compound; symmetry; theory; result
delta-AlO(OH); Pmn2_1; r2SCAN meta-GGA; "electronic permittivity 3.01; lowest optical vibration at Γ 286 cm⁻¹; highest vibration at Γ, with the longitudinal shift 2918 cm⁻¹"
orthorhombic TlCaI3; Pnma; r2SCAN meta-GGA; electronic permittivity 4.52
Pb2OS; P4/nmm; HSE06+D3; "electronic permittivity 8.24; lowest optical vibration at Γ -12 cm⁻¹; highest vibration at Γ, with the longitudinal shift 488 cm⁻¹"
rhombohedral GaO(OH); R3m; r2SCAN meta-GGA; "electronic permittivity 3.28; lowest optical vibration at Γ 295 cm⁻¹; highest vibration at Γ, with the longitudinal shift 3015 cm⁻¹"